DFT results

Nb3AsTe3 (P63/m) / r²SCAN / Nb root mean square displacement (1D RMSD) at 0 K: 0.036 Å / As root mean square displacement (1D RMSD) at 0 K: 0.036 Å / Te root mean square displacement (1D RMSD) at 0 K: 0.035 Å
forsterite (Mg2SiO4), calculated at 300 K / r²SCAN / κ_ph: 11 W/mK / lattice thermal conductivity without isotope scattering: 11 W/mK / lattice thermal conductivity κ_L for 100 nm grains: 7.6 W/mK / lattice thermal diffusivity: 4.1 mm²/s / C_V per unit volume: 2.69 MJ/(m³ K) / heat-capacity-weighted mean anharmonic linewidth relative to frequency (%): 1.2; vs lab value: thermal conductivity = 3 W/(m K) (forsterite, ceramic, 298 K)
AgPd2S3 (P-3m1) / r²SCAN / mean phonon frequency: 200 cm⁻¹ / Debye temperature from the mean phonon frequency: 383 K / max. phononic bandgap width: 19 cm⁻¹ / energy of zero-point lattice vibrations: 37.1 meV per atom / constant-volume specific heat capacity at 298 K: 0.327 J/(g K)
Sr2FeTaO6 (P21/c) / r2SCAN+U / Sr root mean square displacement (1D RMSD) at 0 K: 0.041 Å / Fe root mean square displacement (1D RMSD) at 0 K: 0.037 Å / Ta root mean square displacement (1D RMSD) at 0 K: 0.026 Å / O root mean square displacement (1D RMSD) at 0 K: 0.059 Å